First-principles data

Ba2SeH2 (space group P-3m1), neutral H vacancy, 30-atom cell; r2SCANh; calculated largest energy gap near the Fermi level 2.206 eV; calculated E_gap (HOMO-LUMO) 0.565 eV; net magnetic moment of the simulation cell (spin only) 1 Bohr magnetons; maximum site-projected spin moment 0.026 Bohr magnetons
AuCoO2 (space group R-3m), (11-20) surface, 10.0 Å film; r²SCAN; mean NN distance 1.932 Å; distance between the top and bottom atomic planes of the slab 8.654 Å; minimum interatomic distance 1.840 Å